According to r2SCAN, Ti diffusion along the Σ3 (112)[1-10] symmetric tilt grain boundary in fcc Al (remark: this method missed its lab check) has a ΔE_seg (reference: most stable solute site in bulk Al, negative = segregation favored) of -0.19 eV.